- vacuum-separated HfO2 (100) slab containing 6 cation planes and constructed from the non-centrosymmetric orthorhombic structure (space group Pca2_1), polar axis along c, each face with 1 extra O in peroxide form per 25 Å² surface cell: HSE06 on r²SCAN+rVV10 geometries (remark: not checked against measurements) surface energy (mean of both faces, relative to the crystal and free O2 at 0 K) 1.70 J/m², energy relative to the bulk monoclinic (P21/c) phase and free O2 at 0 K 519.3 meV per cation, energy of the crystal that it was cut from relative to the bulk monoclinic (P21/c) phase 72.4 meV per cation, energy change from the bare film (per O added as a peroxide, taking up O2, negative if favorable) 0.277 eV, magnitude of the difference between its faces' vacuum levels 0.00 eV, change in ionisation energy from the bare film (from the bulk band edge, mean of both faces) -0.20 eV
- a free-standing (101) film of 5 cation layers cut from tetragonal (P42/nmc) ZrO2, indexed on a 3.6 × 3.6 × 5.2 Å cell, with 4 × (O replaced by NH) on each face per 45 Å² cell: r²SCAN+rVV10 (remark: not checked against measurements) surface energy (mean of both faces, relative to the crystal and free NH3 and H2O at 0 K) 3.08 J/m², energy relative to the bulk monoclinic (P21/c) phase and free NH3 and H2O at 0 K 935.3 meV per cation, energy of the crystal that it was cut from relative to the bulk monoclinic (P21/c) phase 60.9 meV per cation, energy change from the bare film (per O replaced by NH, taking up NH3 and giving off H2O, negative if favorable) 1.149 eV
- freestanding Hf0.5Zr0.5O2 membrane with (010) faces and 4 cation layers, derived from the centrosymmetric Pbcn polymorph, 4.9 x 5.7 x 5.2 Å reference cell for hkl, interleaved Hf and Zr planes, uncovered surfaces: PBEsol on r²SCAN+rVV10 geometries (remark: not checked against measurements) surface energy (mean of both faces) 1.29 J/m², energy relative to the bulk monoclinic (P21/c) phase 666.6 meV per cation, energy of the crystal that it was cut from relative to the bulk monoclinic (P21/c) phase 146.2 meV per cation, magnitude of the difference between its faces' vacuum levels 0.15 eV